[r2SCAN+U shifted to the HSE06 gap] Mn3TiP6Te2O24 in R3: static refractive index n(0) = 1.83, electronic dielectric constant = 3.35, index of refraction at 589 nm = 1.89, optical anisotropy Δn in the long-wavelength limit = 0.069, birefringence Δn at 589 nm = 0.088, Abbe's number = 14
[r2SCAN+rVV10 shifted to the HSE06 gap] CsAgTe in P-6m2: static refractive index n(0) = 2.47, electronic dielectric constant = 6.10, index of refraction at 589 nm = 2.72, optical anisotropy Δn in the long-wavelength limit = 0.517, birefringence Δn at 589 nm = 0.721, absorption threshold for vertical transitions at α = 1 μm⁻¹ = 1.51 eV
[r2SCAN+rVV10 shifted to the HSE06 gap] C16H20S2 in C2221: static refractive index n(0) = 1.79, electronic dielectric constant = 3.19, index of refraction at 589 nm = 1.82, optical anisotropy Δn in the long-wavelength limit = 0.090, birefringence Δn at 589 nm = 0.099, Abbe's number = 25
[r2SCAN shifted to the HSE06 gap + spin-orbit coupling] CsPaB2O6 in Pmn21: static refractive index n(0) = 1.67, electronic dielectric constant = 2.80, index of refraction at 589 nm = 1.70, optical anisotropy Δn in the long-wavelength limit = 0.025, birefringence Δn at 589 nm = 0.028, Abbe's number = 46
[r2SCAN shifted to the HSE06 gap] Sr2AgMoO6 in P21/c: static refractive index n(0) = 2.92, electronic dielectric constant = 8.52, index of refraction at 589 nm = 1.80, optical anisotropy Δn in the long-wavelength limit = 0.482, birefringence Δn at 589 nm = 0.260, absorption threshold for vertical transitions at α = 1 μm⁻¹ = 1.52 eV
[r2SCAN shifted to the HSE06 gap] LiCa4B3N6 in Im-3m: static refractive index n(0) = 2.03, electronic dielectric constant = 4.11, index of refraction at 589 nm = 2.09, Abbe's number = 25, absorption threshold for vertical transitions at α = 1 μm⁻¹ = 4.54 eV, calculated absorption onset energy minus bandgap = 1.20 eV
[r2SCAN+rVV10 shifted to the HSE06 gap] RbLuFeS3 in P21/m: static refractive index n(0) = 2.31, electronic dielectric constant = 5.35, index of refraction at 589 nm = 1.65, optical anisotropy Δn in the long-wavelength limit = 0.564, birefringence Δn at 589 nm = 2.602, absorption threshold for vertical transitions at α = 1 μm⁻¹ = 1.91 eV
[r2SCAN shifted to the HSE06 gap] Sc(SO4)(OH) in C2/c: static refractive index n(0) = 1.65, electronic dielectric constant = 2.73, index of refraction at 589 nm = 1.67, optical anisotropy Δn in the long-wavelength limit = 0.046, birefringence Δn at 589 nm = 0.050, Abbe's number = 57
[r2SCAN+rVV10 shifted to the HSE06 gap] C6H8ClN3O2 in P21/c: static refractive index n(0) = 1.79, electronic dielectric constant = 3.21, index of refraction at 589 nm = 1.86, optical anisotropy Δn in the long-wavelength limit = 0.394, birefringence Δn at 589 nm = 0.509, Abbe's number = 12
[r2SCAN shifted to the HSE06 gap] AgPuMo2O8 in I-4: static refractive index n(0) = 2.27, electronic dielectric constant = 5.17, index of refraction at 589 nm = 2.42, optical anisotropy Δn in the long-wavelength limit = 0.079, birefringence Δn at 589 nm = 0.100, absorption threshold for vertical transitions at α = 1 μm⁻¹ = 2.34 eV
[r2SCAN+rVV10 shifted to the HSE06 gap] InGeSe in R-3m: static refractive index n(0) = 3.12, electronic dielectric constant = 9.75, index of refraction at 589 nm = 3.41, optical anisotropy Δn in the long-wavelength limit = 0.168, birefringence Δn at 589 nm = 0.139, absorption threshold for vertical transitions at α = 1 μm⁻¹ = 0.98 eV
[r2SCAN+rVV10 shifted to the HSE06 gap] C11H11ClN2O6S in P-1: static refractive index n(0) = 1.77, electronic dielectric constant = 3.14, index of refraction at 589 nm = 1.82, optical anisotropy Δn in the long-wavelength limit = 0.209, birefringence Δn at 589 nm = 0.240, Abbe's number = 24